| crystal | space group | system | lab value | functional | result |
|---|---|---|---|---|---|
| BeLa3S7V | P6_3 | T/K = 300 | - | DFT-r2SCAN | upper cut-off frequency enclosing 50% of the integrated spectral thermal conductivity κ(ω) 40 cm^-1; upper cut-off frequency enclosing 90% of the integrated spectral thermal conductivity κ(ω) 147 cm^-1 |
| LaO4Y | Cm | - | - | DFT-r2SCAN | max. EO coefficient rij 2.31 pm/V; (n³r)_max 20.7 pm/V; largest n³r divided by the dielectric constant along the field 1.51 pm/V |
| AsNiZr2 | P2_1/m | - | - | DFT-r2SCAN | rms electron speed at EF 0.32 ×10⁶ m/s; logarithmic average phonon frequency ω_log 18 meV; Allen–Dynes root-mean-square phonon frequency ω2 19 meV; electron-phonon coupling constant λ times mean square phonon energy 130 meV²; λ-weighted median phonon energy 18 meV; highest phonon energy ħω_max 32 meV |
| C5H4MgN2O5 | P2_1 | - | - | r2SCAN+rVV10 and r2SCAN | elastic stiffness constant C44 18.7 GPa; elastic stiffness constant C55 21.3 GPa; elastic stiffness constant C66 20.2 GPa; elastic stiffness constant C15 -8.2 GPa; elastic stiffness constant C25 -5.1 GPa; elastic stiffness constant C35 -4.1 GPa |
| CaF6Sn | R-3 | mobile electrons | - | r2SCAN + spin-orbit coupling | Seebeck coefficient S at T = 300 K and doping concentration 1e+18 cm⁻³ -455 uV/K; Seebeck coefficient S at T = 300 K and doping concentration 1e+19 cm⁻³ -261 uV/K; Seebeck coefficient S at T = 300 K and doping concentration 1e+20 cm⁻³ -97 uV/K; Seebeck coefficient S at T = 300 K and doping concentration 1e+21 cm⁻³ -23 uV/K |
| CaO2 | C2/c | - | - | DFT-r2SCAN | static dielectric constant ε0 9 |
| VAu2 | Immm | - | - | DFT-r2SCAN | magnetic moment per atom 0.0 Bohr magnetons per atom |
| CoPS | Pca2_1 | - | - | DFT-r2SCAN | frequency of the most intense Raman mode 372 cm^-1; percent of the area under the Raman spectrum due to the strongest band 21; absolute Raman scattering efficiency of the strongest line 1200 ×10⁻⁹ per cm per sr; combined scattering efficiency of all Raman-active modes 5500 ×10⁻⁹ per cm per sr; average high-frequency dielectric constant ε∞ 16.68 |
| BaO10Si3Y2 | P2_1/m | - | - | DFT-r2SCAN | 1D u_rms(Ba) at 0 K 0.039 Å; 1D u_rms(Y) at 0 K 0.036 Å; 1D u_rms(Si) at 0 K 0.041 Å; 1D u_rms(O) at 0 K 0.059 Å |
| CoLa2MnO6 | R-3 | - | - | r2SCAN+U | 1D u_rms(La) at 0 K 0.034 Å; 1D u_rms(Co) at 0 K 0.037 Å; 1D u_rms(Mn) at 0 K 0.034 Å; 1D u_rms(O) at 0 K 0.060 Å |
| BrCu-IV | - | - | BrCu (cubic, F-43m): refractive index = 2.12; BrCu (γ, F-43m): electronic permittivity = 4.06 (298 K) | DFT-HSE06 | clamped-ion dielectric permittivity ε(∞) 4.28; optical index n 2.07; refractive index anisotropy (Δn) 0.101; electronic zero-frequency reflectivity R(0) 0.121; αel 5.32 Å³ per formula unit |
| Co3O4 | Fd-3m | - | - | PBEsol+U | static dielectric constant ε0 11 |